First-principles data

With r2SCAN+rVV10, we obtain for Ba₂SrCaTe₄ [P2/m] a ΔEf of -2.03 eV atom⁻¹.

With DFT-r2SCAN, we obtain for RhPtZn₆ [Pmm2] a ΔEf of -0.39 eV atom⁻¹.

With r2SCAN+rVV10, we obtain for Cs₂SrCd₂Te₄ [C2/m] a ΔEf of -1.20 eV atom⁻¹.

With DFT-r2SCAN, we obtain for Ba2MgGa4Al3 [P-4m2] a ΔEf of -0.42 eV atom⁻¹.

Calculations on Cs2YCd3F12 [R-3m] with DFT-r2SCAN yield a ΔEf of -2.86 eV atom⁻¹.

With r2SCAN+rVV10, we obtain for LiInGaCl5 [C2/c] a ΔEf of -1.48 eV atom⁻¹.

Calculations on Nb₄ZnC₂As [P-6m2] with DFT-r2SCAN yield a ΔEf of -0.58 eV atom⁻¹.

Calculations on Mn₅Rh [Amm2] with DFT-r2SCAN yield a ΔEf of -0.18 eV atom⁻¹.

Calculations on Mg₂Rh₅SiP₂ [P4/mbm] with DFT-r2SCAN yield a ΔEf of -0.73 eV atom⁻¹.

Calculations on Sc₃MgPt₂ [P4/mmm] with DFT-r2SCAN yield a ΔEf of -0.91 eV atom⁻¹.

Calculations on V₃Zn₄ [P6₃/m] with DFT-r2SCAN yield a ΔEf of -0.02 eV atom⁻¹.

With r2SCAN+rVV10, we obtain for C14H16N10O8S2 [P-1] a ΔEf of -0.13 eV atom⁻¹.

Calculations on C₁₄H₁₃BrN₂PdS [P-1] with r2SCAN+rVV10 yield a ΔEf of 0.01 eV atom⁻¹.

With r2SCAN+U+rVV10, we obtain for Cu₂PuI₈ [C2/m] a ΔEf of -0.61 eV atom⁻¹.

With DFT-r2SCAN, we obtain for BaSrAu₂Ga₂ [P-3m1] a ΔEf of -0.68 eV atom⁻¹.

Calculations on RbLiPu₂Se₄ [Cmcm] with r2SCAN+rVV10 yield a ΔEf of -1.78 eV atom⁻¹.

With DFT-r2SCAN, we obtain for La2TaRh3As4 [P-4m2] a ΔEf of -0.97 eV atom⁻¹.

With DFT-r2SCAN, we obtain for CuCo4FeSe8 [F-43m] a ΔEf of -0.35 eV atom⁻¹.

With r2SCAN+rVV10, we obtain for Cs₃Pb₂CeSe₆ [C2/m] a ΔEf of -1.25 eV atom⁻¹.

Calculations on Cs2AgCuCl4 [Fddd] with r2SCAN+rVV10 yield a ΔEf of -1.47 eV atom⁻¹.

With DFT-r2SCAN, we obtain for Zr₆O [Pnma] a ΔEf of -0.83 eV atom⁻¹.

With DFT-r2SCAN, we obtain for VWMo [Amm2] a ΔEf of -0.11 eV atom⁻¹.

Calculations on NiRuIr [Imm2] with DFT-r2SCAN yield a ΔEf of -0.01 eV atom⁻¹.

Calculations on Ir₂Te₂BrCl [Pmm2] with r2SCAN+rVV10 yield a ΔEf of -0.38 eV atom⁻¹.